Calculated properties

Compound; Space group; Functional; Result; experiment
monoclinic RbBiO₂; C2/c; HSE06 hybrid DFT; heat of formation -1.3 eV/atom; -
orthorhombic palladium diselenide; -; r²SCAN+rVV10; "ρ_calc 6.69 g/cm³; signed distance to the hull of all other phases (positive above) 9 meV atom⁻¹; cohesive energy E_c 3.60 eV/atom"; density 6.77 g/cm³ (distorted pyrite-type orthorhombic)